Simulation summary

The (100) surface of FrAlGe (space group P4/nmm) (10.8 Å film) was studied in PBEsol, where its surface formation energy equals 0.4 J m-2. the (100) V₅W₂Cr surface (space group I4/mmm, tetragonal) (film thickness 4.2 Å) was studied in HISS (remark: doubtful: it includes the strain energy of another functional's geometry), where its surface formation energy equals 3.3 J m-2. Within PBEsol, the (101̄0) Sc₃Au₂CuZn₃ surface (space group P6̄2m, hexagonal) (film thickness 12.2 Å) is found to have a surface formation energy of 1.7 J m-2. The (11-20) surface of TaAlN2 (space group P3m1) (6.2 Å film) was studied in PBEsol, where its surface formation energy equals 1.4 J m-2. the (100) Zn₃SSeTe surface (space group Imm2, orthorhombic) (film thickness 6.0 Å) was studied in r2SCAN, where its surface formation energy equals 0.4 J m-2. the (100) Pd₄AuSn surface (space group C2/m, monoclinic) (film thickness 12.5 Å) was studied in PBEsol, where its surface formation energy equals 1.6 J m-2. the (101̄1) PtPd₃Cu₃ surface (space group R3̄, rhombohedral) (film thickness 11.0 Å) was studied in r2SCAN, where its surface formation energy equals 1.8 J m-2. Within PBEsol, the (101̄0) Zr₂MoB₆ surface (space group P6/mmm, hexagonal) (film thickness 18.6 Å) is found to have a surface formation energy of 2.9 J m-2.